DFT results

RPBE run on one Pb adatom on H-terminated Ru(0001) with H in every fcc hollow (remark: the same calculation in r2SCAN+rVV10 missed its lab check on metal adatoms) finished: E_ads (vs. isolated atom, negative = bound) = -2.427 eV
DFT (PBEsol) run on 3C-SiC (F-43m), Ge on Si's site next to a vacancy of Si, in the lowest form on its migration path (remark: a rival form or path lies close; not checked against measurements) finished: principal value of the isotropic elastic dipole tensor, P, for q = -1 and EF = E_VBM (positive = expansive) = 6.9 eV
r2SCAN+rVV10 run on ZrN(100) + 14.3 Cl/nm² (adsorbed on the bare surface), cell area 0.84 nm² (remark: a rebuilt layer, which a real surface needn't reach; its electronic state is in doubt; the slab may be too thin; this coverage is unstable against its neighbours, or a lower structure was missed) finished: Bader charge state (average net charge) of newly added Cl attached to 1 Zr = -0.54 e, d_Cl-Zr (avg.), added Cl bound to 1 Zr = 2.316 Å
DD-PBE0 on HSE06 geometries run on HfZrO4 (Pc), Al–Y complex (Al(Zr)–Y(Hf)), polar orthorhombic phase, Hf and Zr in alternate (001) planes, charge -1, spin 1/2, about C1 symmetry, nucleus: Zr with 7 O at 2.03 to 2.31 Å, 4.67 Å from the atom with the most spin (remark: this charge is never the stable one; the isotropic part lacks core polarization) finished: ⁹¹Zr dipolar hyperfine term T (A∥ = a_iso + 2T) = -0.85 MHz
PBEsol on HSE06 geometries run on beta-Ga2O3 (C2/m), Ca–F complex (Ca(Ga)–F(O)), charge +1, spin 1/2, on the O site with 3 Ga at a mean 1.91 Å and the Ga site with 6 O at a mean 2.00 Å, about C1 symmetry, nucleus: Ga with 6 O at 1.94 to 2.08 Å, 4.4 Å from the atom with the most spin finished: ⁶⁹Ga quadrupole coupling constant = 11.4 MHz, atomic spin population (Voronoi partitioning) = 0.000 electrons
r2SCAN-D4//ωB97X-D3(BJ) run on gaseous TiCl4(thf), name: tetrachloro(tetrahydrofuran)titanium (remark: not checked against measurements) finished: vertical ionization energy = 9.73 eV, IE_ad = 9.26 eV, vertical electron affinity EA_v = 1.64 eV, adiabatic electron affinity Eea = 2.17 eV, anion vertical electron detachment energy (VEDE) = 2.48 eV
hybrid DFT (HSE06) run on an O vacancy with added N near the interface of amorphous Al2O3 on amorphous InGaZn4O7, 2.2 Å into the amorphous InGaZn4O7 from interface 1 (remark: one site in one model; a metastable level; the glass itself may hold the carrier; the defect moves or rebonds away from this site; includes a wider rearrangement of the stack; this method missed its lab check) finished: thermodynamic transition level ε(+4/+3) relative to the valence band maximum of amorphous InGaZn4O7 = 1.79 eV
ωB97M-V//ωB97X-D3(BJ) run on gaseous MoO2(iPr-amd), name: (N,N'-diisopropylacetamidinato)dioxomolybdenum (remark: not checked against measurements) finished: adiabatic electron affinity Eea = 1.18 eV
hybrid DFT (HSE06) run on HfSiO4 (I41/amd), Co on Hf's site, charge +1, spin 3, about C1 symmetry, nucleus: Co with 5 O at 1.93 to 2.13 Å, part of the defect and with the most spin (remark: a lower, rearranged state exists; the ground state is unsure) finished: atomic spin population (Voronoi partitioning) = 3.236 electrons, site-projected net spin of p character (PAW sphere) = 0.008 electrons, d-projected spin magnetization within the atom's PAW sphere = 3.196 electrons
r2SCAN+rVV10 run on (001)-oriented BaTiO3/BaZrO3 perovskite superlattice, 2 and 2 cation planes in turn, stress-free, space group Pnc2 (remark: not checked against measurements) finished: average Ba bond length = 2.903 Å, shortest Ba–X bond (X = any bonded atom) = 2.763 Å, Ba-site ECoN = 11.8, maximum Ba displacement from the ideal position = 0.18 Å, average Ti bond length = 1.908 Å, shortest Ti–X bond (X = any bonded atom) = 1.840 Å
rev-vdW-DF2 run on adsorbed SiH3SiHSiH3 on the silicon-terminated (111) surface of NiSi2 already bearing 7.8 CO per square nanometer, A = 1.15 nm² (remark: the surface itself rearranges; an adsorbed state may be short-lived; the layer has a lower arrangement that the search missed; the layer is metastable) finished: adsorbate net charge from Bader charge analysis = 0.17 e, adsorbate-induced work function change = -0.11 eV, highest harmonic vibrational frequency of the adsorbate = 2187 cm^-1
RPBE//r2SCAN+rVV10 run on hydroxylated rutile SnO2(110), with 4.7 terminal OH and 4.7 bridging OH per nm², after replacing 7.0 OH per nm² by Br, 1.29 nm² cell (remark: sensitive to the slab's thickness) finished: shift of the vacuum level from the unmodified surface, relative to the potential deep in the slab = 0.32 eV
LAK on r2SCAN geometries run on amorphous Ga-Zn mixed oxide with a molar Ga-to-Zn ratio of 1:2, O atom (bonded to 5 Zn; to 4 Zn without the defect; 2.49 Å from the defect) at interstitial H (charge -1; as H on metal; nearest metals Zn at 1.6 Å, Zn at 1.7 Å, Zn at 2.0 Å, Zn at 2.7 Å and Zn at 3.4 Å) (remark: such values missed their lab check; a learned potential made the glass; usually not the lowest form at this charge; the sign means little, as η is near 1) finished: ¹⁷O NMR quadrupolar coupling parameter C_Q = 1.20 MHz
r2SCAN+rVV10 run on hexafluorobutadiene adsorbed on aminated monoclinic HfO2(001), with 3.8 bridging NH2 and 3.8 bridging OH per nm², coverage 0.95 per nm², reacted: split into C4F5 (on O) and F (on Hf), 1 C-F bond opened (remark: not checked against measurements; the surface is metastable, as it has a lower form; other products may be lower) finished: ΔE_ads, reactive, from the gas phase (exothermic < 0) = -2.18 eV
RPBE on r2SCAN geometries run on substitutional Bi on the Mo site in amorphous Mo2C, averaged over sites (remark: not checked against measurements; a learned potential made the glass) finished: ΔE_sub, reference: bulk Bi, bulk Mo = 2.90 eV
DFT (PBEsol) run on 2D SnSiS2 (SnS prototype), top Si+S, bottom Sn+S, uniform P reversal, clamped lattice (remark: not checked against measurements; the gap closes away from the polar form, so it's sensitive to the k-mesh) finished: polarisation switching barrier = 416.12 meV per 4-atom cell
PW6B95-D3(BJ)//ωB97X-D3(BJ) run on exit-channel complex of the gas-phase WBr5 + AlH(CH3)2 → WHBr4 + Al(CH3)2Br ligand exchange, doublet state (remark: not checked against measurements; strong spin-orbit coupling is left out) finished: enthalpy at 298 K with respect to the infinitely separated reactants = -179.2 kJ mol⁻¹
DFT (r2SCAN) run on monoclinic ZrO2 (P21/c), Y on Zr's site next to Y on Zr's site, in its lowest form at each charge (remark: not checked against measurements) finished: lowest principal value of the force dipole tensor at defect charge q = 0 (positive when it dilates the crystal) = 6.6 eV, P2 (q = 0), elastic dipole tensor eigenvalue with P1 ≤ P2 ≤ P3 (positive for expansion) = 17.7 eV, largest principal value of the elastic dipole tensor in charge state 0 (positive for lattice expansion) = 23.6 eV
ωB97M-V//r2SCAN+rVV10 run on periodic bulk crystal of CrF3 (R-3c), etch reaction CrF3(s) + 3 CH4(g) → Cr(CH3)3(g) + 3 HF(g) (remark: only r2SCAN+rVV10 has a lab check's verdict) finished: net reaction energy per atom removed = 8.68 eV
ωB97M-V/SMD//B3LYP-D4 run on W–O scission by 2 HF(aq) in the WO2(OH)-OWO2OH cluster representing WO3, microsolvated by 3 additional H2O, c(preassociated etchant) = 1 mol/L, entering ligand first adds to the metal center (remark: this method missed its lab check; includes the metal's uptake of water; the metal may hold too few waters; forms with a further bridge, which can be much lower, were left out) finished: Gibbs energy ΔG of the post-reactive complex relative to the reactants at infinite separation (25 °C) = -51.2 kJ mol⁻¹
HSE06 (partly with r2SCAN force constants) + T-matrix and Boltzmann transport run on bixbyite In2O3 (Ia-3), Zn-for-In substitution (Zn(In)), C2 In site, charge state +3, 2 unpaired electrons, phonon scattering by free carriers neglected (remark: the same calculation in r2SCAN missed its lab check on dopants that give free carriers; the defect's scattering is probably a little low; leaves out scattering by the defect's spin or reorientation; rough, as it's largely extrapolated to long waves; rough, as an atom is too loosely held to be harmonic) finished: phonon heat conductivity for 1 × 10²¹ defects per cubic centimeter at 300 K = 4.29 W/(m K)
r2SCAN+rVV10 run on clean AlN(0001)-2×2 with Al adatoms, neutral P atom on N's site, 1.00 nm² cell (remark: includes a rearrangement of the surface) finished: change in the cell's outward dipole (with P in the fourth atomic layer, from the slab with P in the sixth atomic layer) = -0.07 e Å
HSE06 on r2SCAN geometries run on amorphous In-Ga-Zn oxide (In:Ga:Zn = 2:1:3), In atom (bonded to 6 O; to 5 O without the defect; 2.54 Å from the defect) at interstitial H (charge -1; as a hydroxyl; nearest metals Zn at 2.1 Å, Zn at 2.3 Å, Zn at 2.4 Å, In at 2.5 Å and In at 2.7 Å) (remark: such values missed their lab check, which had only other elements; a learned potential made the glass; the structure isn't a minimum in HSE06; metals trap two of the electrons, and in HSE06 such forms are almost never as stable as charge +1; includes a lasting rearrangement of the glass) finished: QCC C_Q for In-115 = 243 MHz
DD-PBE0 on HSE06 geometries run on zinc-blende SiGe, Hg-for-Si substitution (Hg(Si)), an ordered alloy, charge 0, spin 1, about C3v symmetry, nucleus: Si with 4 Ge at 2.40 Å, 5.97 Å from the atom with the most spin, mean of 6 alike (remark: the ground state is unsure) finished: atomic spin population (Voronoi partitioning) = 0.018 electrons
hybrid DFT (HSE06) run on H interstitial near where Al2O3 meets the (110) face of In0.5Ga0.5As, 0.3 Å into the amorphous Al2O3 from interface 2, the lower (110) face of In0.5Ga0.5As against Al2O3, bonded to 1 As at charge +1, bonded to 1 As at charge -1, Fermi level at the VBM of In0.5Ga0.5As, against H2 molecules (remark: one site in one model; includes a wider rearrangement of the stack; not checked against measurements) finished: defect formation energy in charge state -1 = 1.14 eV
HSE06 on r2SCAN geometries run on amorphous oxide with a metal composition of In:Ga:Zn = 1:3:6, O vacancy holding one H (charge 0; as H on metal; the missing O was bonded to 1 Ga and 3 Zn; nearest metals Zn at 1.6 Å, Ga at 1.8 Å, Zn at 2.2 Å, Zn at 2.7 Å and Zn at 3.5 Å) (remark: not checked against measurements; a learned potential made the glass; this form is never the stable one in HSE06) finished: rms EPR linewidth ΔB_rms (whole pattern, In, Ga and H hyperfine structure) = 64.0 mT, rms EPR linewidth ΔB_rms (whole pattern, In, Ga and H hyperfine structure, top-contributing nucleus left out) = 18.6 mT, fractional spin participation ratio in a supercell of approximately 150 atoms = 0.041
ωB97M-V/C-PCM//B3LYP-D4 run on hydrolytic Si–N scission mediated by aqueous NH3 in a Si(NH2)(OH)2-N(SiH3)2 cluster representing silicon nitride, associative attack at 1 molar etchant, with 3 more water molecules included explicitly (remark: this method missed its lab check; in ωB97M-V/SMD it lies below a neighboring minimum, so is no barrier from that side) finished: free energy of the H-transfer transition state TS3 relative to the isolated reactants at 25 °C = 62.8 kJ mol⁻¹, ΔG(separated reactants → TS4) at 25 °C (H transfer with Si–N bond breaking) = 68.7 kJ mol⁻¹
ωB97M-V//ωB97X-D3(BJ) run on the gas-phase dissociation Y(OH)(OiPr)2⁺ → Y(OiPr)2 + OH⁺ (remark: not checked against measurements) finished: ΔE of dissociation at 0 K = 9.77 eV
DFT (PBEsol) run on F at the Ru(0001)/TiN(111) coincidence interface with N-terminated TiN, one solute per 1.01 nm² of interface, lattice-matched at 16:13 surface cells with a 13.9° twist, mismatch strain of 0.3% and 0.3% taken up by TiN (remark: the same calculation in r2SCAN missed its lab check; an idealized interface, with no sites tried inside the TiN) finished: Δ(2γ_int) per solute atom in the Rice-Wang model, solute on the TiN fracture surface (negative = embrittling) = -3.30 eV
LAK with a full core hole on r2SCAN geometries run on amorphous Ga-Zn oxide (Ga:Zn = 5:1), O atom (neighbours Ga at 1.80 Å (which has 4 O), Ga at 1.87 Å (5 O), Ga at 2.12 Å (6 O)), defect-free, quenched sample 7, 1 eV broadening, energy scale calibrated to ZnO's measured peak (remark: such values missed their lab check; a learned potential made the glass) finished: O K-edge XANES onset energy at σ = 0.25 Mb = 532.46 eV, E_centroid (O K-edge XAS, 528–548 eV) = 538.82 eV, position of the 1st of 3 absorption peaks at the O K edge = 535.0 eV, absorption peak position E_peak at the O K edge (peak 2 of 3) = 540.6 eV, E_peak (O K-edge absorption, peak 3 of 3) = 544.8 eV
DFT (r2SCAN) run on wurtzite ZnO, Li–Si complex (Li(Zn)–Si(Zn)), charge +1, Cs symmetry, local vibrational mode: the 5th highest of 8 found about its light atoms, in a phonon gap (remark: its lab check passed, but had no case like this; further local modes may be missing) finished: Δω_harm (⁷Li → ⁶Li at the defect) = 3.1 cm^-1
DFT (r2SCAN) run on NbN (P-6m2), gallium impurity atoms dissolved, Δμi ≤ 0 and vacancy E_f ≥ 0 as the only bounds on the rich limits, no limits from other compounds (remark: not checked against measurements) finished: Q_int (equilibrium, Nb-rich, from the most stable site) = 7.60 eV, Q_int (equilibrium, N-rich, from the most stable site) = 10.25 eV